DFT results

RPBE//rev-vdW-DF2 predicts that *CH3CH2I → *CH3CHI + *H on Mo(110) predosed with iodine to 5.3 atoms nm⁻² (1.12 nm² cell) (remark: the barrier may be too high, as the path starts above the reactants' lowest state; the layer rearranges into a higher form than its reference, and a lower one may exist; the clean surface's value is doubtful) has a coverage-induced shift of the transition-state energy from its clean-surface value, both relative to the gas phase of 1.89 eV.